When SrOsO₂N [P2/m] is calculated with r2SCAN, the heat of formation is -1.5 eV atom⁻¹.
When half-Heusler VNiSb is calculated with r2SCAN+rVV10, the heat of formation is -0.2 eV atom⁻¹.